{"formula": "GeBi₂S₂Te₂", "sg": "R3m", "case": "nanosheet, 1-layer-thick film", "xc": "r2SCAN+rVV10", "remark": "doubtful: it includes the strain energy of another functional's geometry", "formation energy from the elements [eV atom⁻¹]": -0.15}
{"formula": "Bi2InSbTe6", "sg": "Pm", "case": "sheet, 1 layer", "xc": "PBE+D3(BJ)", "formation energy from the elements [eV atom⁻¹]": -0.11}
{"formula": "Hf3Zr3C2N4", "sg": "Pm", "xc": "DFT (LDA)", "remark": "doubtful: it includes the strain energy of another functional's geometry", "formation energy from the elements [eV atom⁻¹]": -1.81}
{"formula": "WMoO₆", "sg": "Pm", "xc": "DFT-r2SCAN", "remark": "doubtful: it includes the strain energy of another functional's geometry", "formation energy from the elements [eV atom⁻¹]": -2.12}
{"formula": "SnPtS₂Se₂", "sg": "Pm", "xc": "DFT (LDA)", "remark": "doubtful: it includes the strain energy of another functional's geometry", "formation energy from the elements [eV atom⁻¹]": -0.46}
{"formula": "Ta3WC4", "sg": "Pm-3m", "xc": "PET-OMAD-S (machine-learned potential)", "formation energy from the elements [eV atom⁻¹]": -0.46}
{"formula": "Mg₂Cd₂HgTe₅", "sg": "R3m", "xc": "MACE-MPA-0 (machine-learned potential)", "formation energy from the elements [eV atom⁻¹]": -0.59}
{"formula": "VMo₂GeSi₅", "sg": "Cm", "xc": "DFT (LDA)", "remark": "doubtful: it includes the strain energy of another functional's geometry", "formation energy from the elements [eV atom⁻¹]": -0.49}
{"formula": "PdNiSi₂", "sg": "P2₁", "xc": "DFT (LDA)", "formation energy from the elements [eV atom⁻¹]": -0.43}
{"formula": "PtAu2Ga3", "sg": "C2", "xc": "RPBE", "remark": "doubtful: it includes the strain energy of another functional's geometry", "formation energy from the elements [eV atom⁻¹]": -0.25}
{"formula": "CdSnAsP", "sg": "I2₁2₁2₁", "xc": "DFT-r2SCAN", "formation energy from the elements [eV atom⁻¹]": -0.18}
{"formula": "LuSc₇Te", "sg": "P-6", "xc": "DFT-r2SCAN", "formation energy from the elements [eV atom⁻¹]": -0.32}
{"formula": "CoPI", "sg": "Pca2₁", "case": "nanosheet, 1-layer-thick film", "xc": "MACE-MPA-0 (machine-learned potential)", "remark": "doubtful: it includes the strain energy of another functional's geometry", "formation energy from the elements [eV atom⁻¹]": -0.17}
{"formula": "Cd₃Hg₂S₂Te₃", "sg": "Cm", "xc": "DFT (LDA)", "formation energy from the elements [eV atom⁻¹]": -0.34}
{"formula": "ScInGa₂Al₄O₁₂", "sg": "P1", "xc": "MACE-MPA-0 (machine-learned potential)", "formation energy from the elements [eV atom⁻¹]": -2.72}
{"formula": "Hf₂Zr₂TiAlN₆", "sg": "C2", "xc": "DFT-PBEsol", "formation energy from the elements [eV atom⁻¹]": -1.78}